Calculated properties

SrCaGe [P4/nmm] by LAK → electron effective mass 0.37 m₀
triclinic Bi₃Sb₃S₄Te₅ [P1] by r2SCAN+D3(BJ) → electron effective mass 0.23 m₀